Calculated properties

Compound  Symmetry  Case  Theory  Remark  Result
triclinic Pb4H6Cl10Si4  No. 2  under 4.5 GPa pressure  GLLB-SC  doubtful  reciprocal of the direction-averaged inverse hole effective mass 0.692 m_0
cubic Sc2GeSe4  No. 227  -  r2SCAN  -  reciprocal of the direction-averaged inverse hole effective mass 0.394 m_0; Hill shear modulus 9.24 GPa; Young's modulus E in the Hill approximation 26.25 GPa; C11 69.49 GPa; C12 48.52 GPa
ScPS4  P-1  -  rMS-RPBEl  -  reciprocal of the direction-averaged inverse hole effective mass 1.264 m_0
LaLuCl2Br4  C2  -  MGGAC  doubtful  reciprocal of the direction-averaged inverse hole effective mass 2.052 m_0